Computed values

* Ag2 Rb1 Te2 Tl1 (Pmma, no. 51), P2/m site ordering, fraction of unlike pairs = 50%: HSE12 (remark: doubtful: it includes the strain energy of another functional's geometry) total energy with respect to the P-3m1 configuration with 25% unlike-atom pairs 10.55 meV per atom
* ordered Sr0.5Ca0.5O (P-3m1, no. 164): r2SCAN total energy with respect to the P-3m1 configuration with 25% unlike-atom pairs 0.546 meV per atom
* Au1 Ga2 Pd1 Zr2 (P3m1, no. 156), P3m1 site ordering, fraction of unlike pairs = 50%: r2SCAN (remark: doubtful: it includes the strain energy of another functional's geometry) total energy with respect to the P-3m1 configuration with 25% unlike-atom pairs 8.694 meV per atom